* orthorhombic Mg5PrPt4 in No. 38: r2SCAN volume 19.4 Å^3/atom
* rhombohedral F3Ni in No. 148: r2SCAN+rVV10 net magnetic moment μ 0.25 μB/atom
* cubic AsCsK2 in No. 225: HSE06 computed minimum direct band gap 1.57 eV
* cubic MnNbO3 in No. 204: r2SCAN net magnetic moment μ 0.80 μB/atom
* tetragonal CuDySb2 in No. 129: r2SCAN volumetric mass density 8.59 g/cm^3, E_hull (compound itself excluded from the hull) 0 meV/atom, total DOS at the Fermi energy 0.30 per eV per atom
* monoclinic Eu2NO3P in No. 12: the free ion's multiplets free-ion μ_eff of the f ion at 300 K 7.9 Bohr magnetons
* cubic Cs2I7Ta in No. 225: r2SCAN+rVV10 computed bandgap 0.29 eV
* orthorhombic FeMnNiO4 in No. 74: r2SCAN+U max. atomic moment 3.68 Bohr magnetons, magnetisation μ0M 0.16 T, lowest energy among non-FM spin configurations, referenced to FM -166 meV per magnetic atom
* K4IrO4 in I4/m: r2SCAN enthalpy of formation -1.40 eV atom⁻¹
* La6Mn4Co9Sb in I4/mcm: r2SCAN volume 19.9 Å^3/atom
* tetragonal Ta5W3 in No. 123: r2SCAN volume 17.1 Å^3/atom
* tetragonal BaO3Th in No. 140: r2SCAN with spin-orbit coupling valence-band-edge spin splitting calculated with r²SCAN 0.000 meV, Rashba spin-orbit coupling strength at the top of the valence band in r2SCAN 0.00 eV Å, conduction-band-edge spin splitting calculated with r²SCAN 0.000 meV, r²SCAN conduction-band-edge Rashba constant 0.00 eV Å, valley splitting at the valence band maximum (r2SCAN) 0.000 meV
* orthorhombic Cs4LaP4Ta in No. 23: r2SCAN net magnetic moment μ 0.00 μB/atom
* V5Co2B12 in Immm: r2SCAN net magnetic moment μ 0.00 μB/atom
* Fe2VS4 in Pc: r2SCAN+rVV10 net magnetic moment μ 0.00 μB/atom
* Sr3Ag2Zn4Ga6 in I4/mmm: PBE net magnetic moment μ 0.00 μB/atom